First-principles data

r2SCAN gives HfGa2-type TiAl2 (under an applied pressure of 10 GPa) a (V − V0)/V0 of -7.075 %.

HSE06 gives KLuO2 (P63/mmc, #194) (under an applied pressure of 10 GPa) a (V − V0)/V0 of -8.703 %.

r2SCAN gives BaAl2SnO6 (P4/mmm, #123) (under an applied pressure of 12 GPa) a (V − V0)/V0 of -5.547 %.

r2SCAN gives Ca2Au4GaGe3 (P-4m2, #115) (under an applied pressure of 4 GPa) a (V − V0)/V0 of -4.139 %.

HSE06 predicts that strontium dioxide (I4/mmm, #139) (under an applied pressure of 6 GPa) has a (V − V0)/V0 of -6.170 %.

r2SCAN gives AlAuB4 (P6/mmm, #191) (under an applied pressure of 12 GPa) a (V − V0)/V0 of -5.909 %.

r2SCAN predicts that Pd9AgBi2 (P4/mmm, #123) (under an applied pressure of 4 GPa) has a (V − V0)/V0 of -2.502 %.

r2SCAN predicts that Ca2IrZnC (P4/mmm, #123) (under an applied pressure of 5 GPa) has a (V − V0)/V0 of -6.045 %.

r2SCAN predicts that Nb3Si5C8 (P3m1, #156) (under an applied pressure of 9 GPa) has a (V − V0)/V0 of -3.974 %.

HSE06+D3 predicts that HfSnPtSe6 (R3, #146) (under an applied pressure of 1 GPa) has a (V − V0)/V0 of -4.451 %.

PBEsol predicts that Mn6CN2 (P-31m) (at 10 GPa) has a (V − V0)/V0 of -3.728 %.

HSE06+D3 gives Ga4Al4Se7S (P3m1, #156) (under an applied pressure of 4.5 GPa) a (V − V0)/V0 of -11.46 %.

r2SCAN+D3(BJ) gives NbMoSe4 (R3m, #160) (under an applied pressure of 8 GPa) a (V − V0)/V0 of -11.14 %.

HSE06+D3 predicts that CdI2-type silicon(IV) sulfide (under an applied pressure of 2 GPa) has a (V − V0)/V0 of -6.232 %.

r2SCAN+D3(BJ) predicts that C8H9NSe (P-1, #2) (under an applied pressure of 1.5 GPa) has a (V − V0)/V0 of -10.71 %.

r2SCAN predicts that Zr6MnSn2 (P-62m) (at 4 GPa) has a (V − V0)/V0 of -3.301 %.

r2SCAN gives Zr2WTi2C5 (R-3m, #166) (under an applied pressure of 12 GPa) a (V − V0)/V0 of -4.037 %.

HSE06 gives zinc monosulfide (P63mc, #186) (under an applied pressure of 2.5 GPa) a (V − V0)/V0 of -2.916 %.

HSE06+D3 gives carbon dioxide (P42/mnm, #136) (under an applied pressure of 2 GPa) (remark: doubtful: two programs disagree under rVV10) a (V − V0)/V0 of -14.88 %.

r2SCAN+D3(BJ) gives C3H6N8O6 (P-1) (at 1 GPa) a (V − V0)/V0 of -5.071 %.

r2SCAN gives tungsten hemiboride (I4/mcm, #140) (under an applied pressure of 3 GPa) a (V − V0)/V0 of -0.850 %.

r2SCAN gives TiMoCN (R3m, #160) (under an applied pressure of 6 GPa) a (V − V0)/V0 of -1.853 %.

PBEsol predicts that Co5PdNi2 (R3m) (at 5 GPa) has a (V − V0)/V0 of -2.015 %.

PBEsol predicts that MnPd4CuGa2 (P4/mmm, #123) (under an applied pressure of 3 GPa) has a (V − V0)/V0 of -1.659 %.

r2SCAN gives SnGe2STe2 (P-3m1) (at 3 GPa) a (V − V0)/V0 of -4.918 %.

HSE06 predicts that InGaS3 (P61, #169) (under an applied pressure of 3 GPa) has a (V − V0)/V0 of -7.833 %.

r2SCAN predicts that Hf4NbN4 (I4/m, #87) (under an applied pressure of 20 GPa) has a (V − V0)/V0 of -6.466 %.

HSE06+D3 predicts that MoSe2 (P-6m2) (at 1 GPa) has a (V − V0)/V0 of -2.780 %.

r2SCAN gives layered lithium nickel dioxide (R-3m, #166) (under an applied pressure of 4 GPa) a (V − V0)/V0 of -2.609 %.

HSE06 gives Ba3ZnP2O (P4/mmm, #123) (under an applied pressure of 3 GPa) a (V − V0)/V0 of -6.886 %.

PBEsol gives Sc3Ag3VTe8 (R-3m, #166) (under an applied pressure of 6 GPa) a (V − V0)/V0 of -8.754 %.

r2SCAN predicts that FeNiF6 (R-3, #148) (under an applied pressure of 8 GPa) has a (V − V0)/V0 of -12.73 %.